| Crystal | System | Method | Remark | Result |
|---|---|---|---|---|
| thermal, non-plasma ALD of nickel films on Ni(111) from Ni(dmap)2 and O2 in sequence | doses: 10 Pa for 2 s then 100 Pa for 10 s, with 5 s purges, dmap: 1-dimethylamino-2-propoxide | a mean-field microkinetic model on rev-vdW-DF2 (worse than guessing on published processes) | this model missed its lab check; the growth of metal is probably false, as such processes give oxides; may miss an oxide, with no Hubbard U; the model has no sink for the precursor's carbon, so any that stays limits growth; saturation is unsure, as dense layers rebuild the surface; rests on which adsorbates are assumed to crowd each other; the precursor may go on decomposing, so the real window may end far lower; the film may be impure | T_min of the ALD window (scan range 50–400 °C) 250 °C |
| MoSi2 thermal ALD using MoOCl4 first, SiHCl3 second and H2 third, on the Mo/Si-terminated tetragonal MoSi2(110) substrate | doses: 10 Pa for 2 s then 100 Pa for 10 s then 100 Pa for 10 s, with 5 s purges | a mean-field microkinetic model on rev-vdW-DF2 (worse than guessing on published processes) | this model missed its lab check; some by-products' volatility is assumed; rests on which adsorbates are assumed to crowd each other; the precursor may go on decomposing, so the real window may end far lower; the film may be impure; by-products leave only because the model's crowding weakens their binding; a dose's limit may be the assumed depth at some temperatures | T_min of the ALD window (scan range 50–400 °C) 375 °C; T_max of the ALD window (temperature scan from 50 to 400 °C) 400 °C |
| thermal atomic layer deposition of Rh on Rh(100) using [RhCl(PF3)2]2, O2 and H2, pulsed in that order | doses: 10 Pa for 2 s then 100 Pa for 10 s then 100 Pa for 10 s, with 5 s purges | a mean-field microkinetic model on optB88-vdW//rev-vdW-DF2 (worse than guessing on published processes) | this model missed its lab check; saturation is unsure, as dense layers rebuild the surface | T_min of the ALD window (scan range 50–400 °C) 50 °C; T_max of the ALD window (temperature scan from 50 to 400 °C) 400 °C |
| thermal ABC-type ALD process CoCp(CO)2/O2/CH3OH for Co on the Co(0001) surface | doses: 10 Pa for 2 s then 100 Pa for 10 s then 100 Pa for 10 s, with 5 s purges | a mean-field microkinetic model on r²SCAN+rVV10//rev-vdW-DF2 (worse than guessing on published processes) | this model missed its lab check; the model has no sink for the precursor's carbon, so any that stays limits growth; saturation is unsure, as dense layers rebuild the surface | T_min of the ALD window (scan range 50–400 °C) 250 °C |
| Ir deposition on an Ir(100) substrate by thermal ALD with sequential exposures to Ir(CH2CHCH2)3 and then O2 | doses: 10 Pa for 2 s then 100 Pa for 10 s, with 5 s purges | a mean-field microkinetic model on optB88-vdW//rev-vdW-DF2 (worse than guessing on published processes) | this model missed its lab check; the model has no sink for the precursor's carbon, so any that stays limits growth | T_min of the ALD window (scan range 50–400 °C) 125 °C |
| thermal ALD of ZrSi2 on Si-terminated ZrSi2(021) (axes c < a < b) from ZrI4, then SiH3Cl | doses: 10 Pa for 2 s then 100 Pa for 10 s, with 5 s purges | a mean-field microkinetic model on optB88-vdW//rev-vdW-DF2 (worse than guessing on published processes) | this model missed its lab check; some by-products' volatility is assumed | T_min of the ALD window (scan range 50–400 °C) 375 °C; T_max of the ALD window (temperature scan from 50 to 400 °C) 400 °C |
| W thermal ALD process W(CO)6/O2/CH3OH on W(110) | doses: 10 Pa for 2 s then 100 Pa for 10 s then 100 Pa for 10 s, with 5 s purges | a mean-field microkinetic model on rev-vdW-DF2 (worse than guessing on published processes) | this model missed its lab check; the model has no sink for the precursor's carbon, so any that stays limits growth; saturation is unsure, as dense layers rebuild the surface; rests on which adsorbates are assumed to crowd each other; the precursor may go on decomposing, so the real window may end far lower; the film may be impure | T_min of the ALD window (scan range 50–400 °C) 250 °C |